| compound | symmetry | theory | result |
|---|---|---|---|
| PdIn7As8S32 | C2 | r2SCAN+rVV10 | bulk modulus 23 GPa |
| ZrMnGe | P-62m | DFT-PBEsol | net magnetic moment μ 0.77 Bohr magnetons per atom |